HSE06 predicts that Sr on Hf's site next to interstitial H in HfO2 (space group Pca21) (charge 0, spin 1/2, about C1 symmetry, nucleus: Hf with 7 O at 2.02 to 2.24 Å, 3.1 Å from the atom with the most spin) (remark: this charge is never the stable one; the electron may be partly the host's own; the isotropic part lacks core polarization) has a ¹⁷⁷Hf principal hyperfine coupling constant (smallest in magnitude) of -6.05 MHz, a hafnium-177 hyperfine interaction tensor eigenvalue with the middle absolute value of -6.16 MHz and a principal component of A(¹⁷⁷Hf) with the largest absolute value of -6.88 MHz.